Simulation summary

* diamond cubic Si (space group Fd-3m), Ag on Si's site next to interstitial H, charge -1, spin 1/2, about Cs symmetry, nucleus: Si with 3 Si at 2.32 to 2.36 Å and 1 Ag at 2.46 Å, with the most spin, mean of 2 alike: HSE06 (remark: not fully relaxed; the isotropic part lacks core polarization) eigenvalue of A(²⁹Si) closest to zero -109 MHz, median-magnitude eigenvalue of A(²⁹Si) -110 MHz, largest-magnitude principal component of A(²⁹Si) -187 MHz
* 4H-carborundum, Ti<sub>Si</sub> center, 4H polytype, charge -1, spin 1/2, on the quasi-cubic site of Si, about C1 symmetry, nucleus: Si with 4 C at 1.83 to 1.90 Å, 3.08 Å from the atom with the most spin, mean of 2 alike: HSE06 (remark: not fully relaxed; sensitive to the k-mesh; rough, as it's sensitive to the k-mesh; the isotropic part lacks core polarization) eigenvalue of A(²⁹Si) closest to zero -29.0 MHz, median-magnitude eigenvalue of A(²⁹Si) -29.5 MHz, largest-magnitude principal component of A(²⁹Si) -32.3 MHz
* β-trisilicon tetranitride (space group P6<sub>3</sub>/m), H<sub>i</sub>–H<sub>i</sub>, charge -1, spin 1/2, about Cs symmetry, nucleus: Si with 4 N at 1.70 to 1.74 Å, 3.13 Å from the atom with the most spin: HSE06 (remark: this charge is never the stable one; the isotropic part lacks core polarization) eigenvalue of A(²⁹Si) closest to zero -107 MHz, median-magnitude eigenvalue of A(²⁹Si) -108 MHz, largest-magnitude principal component of A(²⁹Si) -127 MHz